First-principles data

r²SCAN run on barium monouranate (BaUO4) [R-3m] finished: volume = 15.0 Å³/atom
GGA-PBEsol run on Nb3Re [Immm] finished: volume = 16.6 Å³/atom